Calculated properties

Task: estimate the BLYP result for TaCo2NiSi5 (P3m1).
Answer: calculated band gap 0.00 eV

Task: estimate the DFT (PBEsol) result for a neutral missing platinum atom (V_Pt) (site 4 of 4) in tetragonal NbPt9Zn2 (P4/mmm) (vs. pure elements, 24 atoms/cell).
Answer: E_f 1.90 eV

Q: What does DFT (PBEsol) give for the (101) face of tetragonal Mg2Pd (I4/mcm) (slab thickness = 6.3 Å)?
A: The calculated band gap is 0.00 eV.

Q: What does DFT (PBEsol) give for orthorhombic Ag5Au3Rh (Imm2)?
A: The mean density of states in a window of roughly ±0.4 eV centred on EF is 0.502 states/eV per atom and the E_mix (ref. RhAu8 and RhAg8, both I4/mmm) is -42.85 meV per atom.

Q: What does DFT-LDA give for the (110) face of monoclinic Ag4Al3Cu (P2/m) (slab thickness = 7.4 Å)?
A: The mean density of states in a window of roughly ±0.2 eV centred on EF is 0.347 states/eV per atom.

Task: estimate the DFT (PBEsol) result for the (001) surface of KLiO (Cmce) (9.6 Å film).
Answer: electron affinity χ 2.04 eV

Task: estimate the BEEF-vdW result for orthorhombic ClI2Li3 (Imm2).
Answer: CBM effective mass 0.42 m0

Q: What does DFT (r2SCAN) give for BaAl2Ge2 (I4/mmm)?
A: The mean density of states in a window of roughly ±0.4 eV centred on EF is 0.204 states/eV per atom.

Task: estimate the hybrid DFT (HSE06) result for sulfur substituting for oxygen (S_O) (1-fold site) in trigonal InMo2O8Rb (P-3m1) (sublattice concentration 1/24).
Answer: calculated width of the largest electronic gap close to EF 4.327 eV and calculated ε(lowest unoccupied) − ε(highest occupied) 4.327 eV

Task: estimate the MACE-MPA-0 (machine-learned potential) result for vanadium substituting for titanium in ZrGa2-type Al2Ti (sublattice concentration 1/12).
Answer: ΔE_sub 0.71 eV

Task: estimate the DFT (r2SCAN) result for the (100) surface of HgZn4Te5 (I-4m2) (8.7 Å film).
Answer: ionisation energy 5.27 eV

Q: What does HSEsol give for the (001) face of monoclinic Ag3Al (C2/c) (slab thickness = 9.4 Å) (remark: doubtful: it includes the strain energy of another functional's geometry)?
A: The specific surface energy is 1.00 J m-2.

Task: estimate the DFT (PBEsol) result for a (11-20)-cut slab of Br6GeTlY (ca. 14 Å thick, in the ordered crystal's own setting, outermost Br sites occupied by I).
Answer: ionisation energy 6.33 eV

Q: What does DFT (PBEsol) give for a neutral Hf vacancy in Hf2AlN (R-3m) (28-atom cell, from the pure elements)?
A: The E_f is 2.82 eV.

Q: What does DFT (r2SCAN) give for a (0001)-cut slab of Ga2Mn2Sn (ca. 15 Å thick, in the ordered crystal's own setting, outermost Ga sites occupied by Al)?
A: The mean density of states in a window of roughly ±0.2 eV centred on EF is 0.584 states/eV per atom, the spin polarization near the Fermi level is -52.80 % and the maximum local spin moment is 3.179 Bohr magnetons.

Q: What does DFT (PBEsol) give for orthorhombic Hf2O8TiV (Imm2)?
A: The total magnetic moment per atom is 0.08 Bohr magnetons per atom.

Task: estimate the PET-OMat-S (machine-learned potential) result for neutral interstitial boron (B_i) in cubic AlCrFeHf (F-43m) (vs. pure elements, 32 atoms/cell).
Answer: E_f 1.86 eV

Q: What does PET-OMat-S (machine-learned potential) give for the (010) face of monoclinic Mg2Pd3Zn4 (C2/m) (slab thickness = 5.9 Å)?
A: The specific surface energy is 1.10 J m-2.

Q: What does OFR2 give for the (0001) face of hexagonal InPt3 (P63/mmc) (slab thickness = 11.5 Å) (remark: doubtful: it includes the strain energy of another functional's geometry)?
A: The specific surface energy is 1.48 J m-2.

Task: estimate the hybrid DFT (HSE06) result for tungsten substituting for manganese (W_Mn) in CsCl-type MnNi (doped with 12.5% tungsten).
Answer: mean density of states in a window of roughly ±0.4 eV centred on EF 0.166 states/eV per atom, spin polarization near the Fermi level 95.70 %, net μ_spin per cell 39 Bohr magnetons and maximum local spin moment 4.161 Bohr magnetons

Q: What does DFT (r2SCAN) give for neutral interstitial carbon (C_i) in C15 Al2Sc (24 atoms/cell)?
A: The mean density of states in a window of roughly ±0.4 eV centred on EF is 0.442 states/eV per atom.

Q: What does r²SCAN+SOC give for the (10-10) face of trigonal CN2NbZr2 (P-3m1) (slab thickness = 11.1 Å) (remark: doubtful: it includes the strain energy of another functional's geometry)?
A: The specific surface energy is 2.45 J m-2.

Q: What does DFT (r2SCAN) give for a neutral missing zinc atom (V_Zn) in tetragonal Ca6GaZn (I4/mmm) (32 atoms/cell)?
A: The mean radial shift ⟨Δr⟩ of the defect's first neighbours (negative if inward) is 0.021 Å and the maximum change in position of a host atom is 0.052 Å.

Task: estimate the HSE03 result for the (001) face of tetragonal Au2Ta3 (I4/mmm) (slab thickness = 15.2 Å).
Answer: mean density of states in a window of roughly ±0.2 eV centred on EF 0.655 states/eV per atom

Task: estimate the HSE12s result for the (110) face of tetragonal Ta2VW3 (P4/mmm) (slab thickness = 6.7 Å).
Answer: mean density of states in a window of roughly ±0.2 eV centred on EF 0.846 states/eV per atom

Q: What does vdW-DF3-opt1 give for bromine substituting for tellurium (Br_Te) in trigonal S2Se5TeZr4 (P3m1) (sublattice concentration 1/4)?
A: The mean density of states in a window of roughly ±0.4 eV centred on EF is 0.258 states/eV per atom.

Task: estimate the DFT (r2SCAN) result for zinc substituting for manganese (Zn_Mn) in A-site-ordered perovskite Al4Mn3O12Y (sublattice concentration 1/6) (remark: not the ground state).
Answer: ΔE_sub 2.88 eV

Task: estimate the DFT-LDA result for V6Mo (P-1).
Answer: mean density of states in a window of roughly ±0.4 eV centred on EF 1.415 states/eV per atom

Q: What does r²SCAN+SOC give for tetragonal AgHf2Pd3 (P4mm) (remark: doubtful: it includes the strain energy of another functional's geometry)?
A: The ΔHf is -0.67 eV atom⁻¹.

Q: What does MACE-MPA-0 (machine-learned potential) give for LaTiPt2Zn (I-4m2) (remark: without LO-TO splitting)?
A: The maximum zone-center phonon frequency (no LO-TO splitting) is 205 cm⁻¹.

Q: What does hybrid DFT (HSE06) give for the (100) surface of Hf2B3 (Cmcm) (5.2 Å film) (remark: doubtful: it includes the strain energy of another functional's geometry)?
A: The specific surface energy is 3.76 J m-2.

Q: What does hybrid DFT (HSE06) give for the (010) face of monoclinic Ga2S2Te (Cc) (slab thickness = 6.9 Å)?
A: The specific surface energy is 0.50 J m-2.